Within r2SCAN, interfacial O in the Ru(0001)/Ti-TiN(111) coincidence interface (Ti-terminated TiN) (site of lowest segregation energy, one solute atom per 1.01 nm², near-coincidence match of 16:13 surface cells, in-plane rotation 13.9°, misfit accommodated by straining TiN 0.3% and 0.3%) (remark: an idealized interface, with no sites tried inside the TiN) is found to have a solute-to-nearest-Ti distance for the O solute of 2.02 Å, a solute-to-nearest-Ru distance for the O solute of 2.21 Å, a solute-to-nearest-N distance for the O solute of 2.70 Å, a Bader charge of the O solute of -1.24 e and an oxygen solute atomic volume from Voronoi analysis of 9.8 Å³.
Within r2SCAN, oxygen segregated at the Cu(001)∥TiN(001) coincidence interface (site of lowest segregation energy, one solute atom per 0.83 nm², near-coincidence match of 13:9 surface cells, in-plane rotation 33.7°, misfit accommodated by straining TiN 1.5% and 1.5%) (remark: an idealized interface, with no sites tried inside the TiN) is found to have a solute-to-nearest-Ti distance for the O solute of 1.89 Å, a solute-to-nearest-Cu distance for the O solute of 2.01 Å, a Bader charge of the O solute of -1.20 e and an oxygen solute atomic volume from Voronoi analysis of 9.1 Å³.